Simulation summary

monoclinic intermetallic HfAg [P21/m] (cell parameters taken from HfPd) was studied in r2SCAN meta-GGA, where its DOS within ~0.2 eV of EF equals 0.884 states/eV per atom, its average band velocity magnitude at EF equals 2.953 10⁵ m/s, its isotropically averaged Drude plasma energy equals 3.847 eV and its directionally averaged resistivity–mean free path product equals 13.07 10⁻¹⁶ Ω m².